Computed values

1. hydroxylated α-Al2O3(0001) surface with 15.3 bridging OH groups per nm², Al atom (in a molecule with no bond to the surface; bonded to 3 C) of intact adsorbed Al2Me6, coverage 0.73 × 10¹⁴ cm⁻²: r²SCAN+rVV10 (remark: partly dissociated, with a bond stretched by over 18%) distance from Al to its nearest bonded C neighbour 1.96 Å, longest Al-C bond distance 1.99 Å, height above the topmost non-hydrogen atom of the adsorbate-free surface 3.9 Å